Simulation summary

Within AM05, monoclinic CsH2AsO4 [P2_1/m] (remark: doubtful) is found to have a hole conductivity effective mass (directional harmonic mean) of 5.526 mₑ.

Sc2BiSbSe4Te2 [Cm] was studied in PBE+D3(BJ), where its hole conductivity effective mass (directional harmonic mean) equals 0.212 mₑ.

Y4O4TeSe [Cmmm] was studied in TASK, where its hole conductivity effective mass (directional harmonic mean) equals 0.516 mₑ.

Within DFT (PBEsol), tetragonal AlPO4 [I-4] is found to have a hole conductivity effective mass (directional harmonic mean) of 4.889 mₑ.